According to DFT (PBEsol), orthorhombic CoAgCu (Imm2, orthorhombic) has a net magnetic moment μ of 0.5 μ_B/atom. At the GFN1-xTB (tight binding) level, monoclinic ScB₇N₈ (Cm, monoclinic) (uniaxial strain ∥ [010]: +1%) shows an E(ε) − E(0) of 1.924 meV atom⁻¹ and a σ_uniaxial (tensile > 0) of 6.743 GPa. According to DFT (PBE), orthorhombic Al₂B₂N₃Sb (Amm2, orthorhombic) has a calculated density of 3.392 g/cc, an average distance from each atom to its closest neighbor of 1.671 Å, a unit-cell edge length a of 2.916 Å, a unit-cell parameter b of 7.782 Å, a length of lattice vector c of 10.33 Å and an average of the 2 shortest interatomic distances from the Sb site of 2.545 Å. Experimentally, ZrO2 (P21/c) has a formation enthalpy of -1100.6 kJ/mol (monoclinic, 298 K). At the DFT (PBE) level, monoclinic ZrO2 (P21/c) shows a formation energy of -3.4 eV/atom. According to rigid-ion Morse (force field), monoclinic SnSi₃O₈ (C2, monoclinic) has a lowest zone-centre optic mode frequency (negative when imaginary) of 87.50 1/cm. At the PBE+U level, ScCrV2O8 (C2/m) shows a net magnetic moment μ of 0.2 μ_B/atom. Experimentally, unstrained AgCl (Fm-3m) has a smallest direct gap of 5.15 eV. At the GW (G₀W₀@PBE) level, rock-salt AgCl (+1.6% (111) biaxial strain) shows a calculated min. direct gap of 4.716 eV. According to PBE+D3(BJ), monoclinic Bi₄Se₃Te₃ (Pm, monoclinic) (+1.5% (001) biaxial strain) has a calculated min. direct gap of 0.699 eV. At the SevenNet-l3i5 (machine-learned potential) level, tetragonal Pt₅InSi (P4/mmm, tetragonal) shows a formation energy of -0.5 eV/atom. At the DFT (r2SCAN) level, Ca2ReCrO6 (Fm-3m) shows a net magnetic moment μ of 0.1 μ_B/atom. According to PET-OMat-S (machine-learned potential), Li2ScTaRh4 (R-3m) has a lowest zone-centre optic mode frequency (negative when imaginary) of 84.18 1/cm. At the mBJ level, LuAgSe2 (P212121) shows a CBM effective mass of 0.66 mₑ.